## free-standing monolayer TiS3
r2SCAN+rVV10 with spin–orbit coupling results
remark: such values missed their lab check
valence band maximum relative to the vacuum level: -5.59 eV

## hydroxylated α-Al2O3(1-102), with 4.1 terminal OH and 4.1 bridging OH per nm²
r2SCAN+rVV10 results
remark: a thin slab's edges, which may be those of its other face
valence band maximum relative to the vacuum level: -6.54 eV
conduction band minimum relative to the vacuum level: -1.33 eV

## diamond(111), with one H on each top C atom
HSE06+D3(BJ)//r2SCAN+rVV10 results
remark: a thin slab's edges, which may be those of its other face
valence band maximum relative to the vacuum level: -4.24 eV
conduction band minimum relative to the vacuum level: -0.72 eV

## free-standing monolayer 1T-PtSe2
r2SCAN+rVV10 with spin–orbit coupling results
remark: such values missed their lab check
valence band maximum relative to the vacuum level: -5.75 eV